Simulation summary

r2SCAN+rVV10 run on Y2O3 (110) (bixbyite type) with a V (110) overlayer finished: metal–substrate distance = 1.65 angstrom
r2SCAN+rVV10 with HSE06 band edges run on CeO2 (111)/BaF2 (111) interface finished: hole barrier from CeO2 into BaF2 = 2.39 eV, electron barrier from BaF2 into CeO2 = -2.97 eV
r2SCAN run on hexagonal NaSi5N7 (P6_3mc) finished: total magnetic moment per atom = 0.0 Bohr magnetons per atom
r2SCAN+rVV10 with HSE06 band edges run on Pmc21 InGaN2(100) [wurtzite (11-20)] on C2/m AlNbO4(001) finished: hole barrier from InGaN2 into AlNbO4 = 2.21 eV, electron barrier from AlNbO4 into InGaN2 = -1.31 eV
r2SCAN+rVV10 run on LiClO2 bilayer (remark: this method failed a lab check: normal stiffness) finished: normal interface stiffness (K_nn) = 57.5 GPa/nm
r2SCAN with HSE06 band edges run on Nb on a CdSe (000-1) substrate (remark: this method failed a lab check: a barrier's change between two contacts on one III–V crystal; this method failed a lab check: a barrier's change between two nitrides or other such compounds on Si or Ge) finished: Schottky barrier height for electrons = 0.0401 eV, Schottky barrier height for holes = 1.37 eV
r2SCAN+rVV10 run on Ti2AlC (0001) grown on cubic C (110), lattice match 4 finished: closest atomic contact across the interface = 1.99 angstrom
r2SCAN+rVV10 with HSE06 band edges run on CuInSe2 (110)/CuGaSe2 (110) interface finished: hole barrier from CuInSe2 into CuGaSe2 = 0.0641 eV, electron barrier from CuGaSe2 into CuInSe2 = -0.558 eV